Compound  Symmetry  Theory  Shear modulus [GPa]  Young's modulus [GPa]
ErNiSi  No. 62  r²SCAN  71  178